Calculated properties

According to r2SCAN molecular dynamics, one impact of a neutral 35 eV Ar atom on reconstructed F-terminated a-SiO2 surface (incident along the normal, aimed at a point 0.1 Å from the highest atom, which is F, on a line that passes 0.10 Å from F 0.8 Å above the top and 1.02 Å from Si 0.4 Å below the top, slab at 0 K, at the moment of the greatest force on the projectile) (remark: the slab is thin for this impact; one trajectory, not a mean; a learned potential made the glass) has a depth of the projectile relative to the highest host atom (positive below, negative above) of -2.01 Å.